RaMgPH (space group P3m1, no. 156)
functional: r2SCAN shifted to the HSE06 gap
refractive index at 589 nm (across c): 2.84
refractive index at 589 nm (along c): 2.76